First-principles data

LDA run on LaPt2ZnSi in P4/nmm finished: D(E) averaged from about 0.2 eV below to about 0.2 eV above E_F = 0.745 states/eV per atom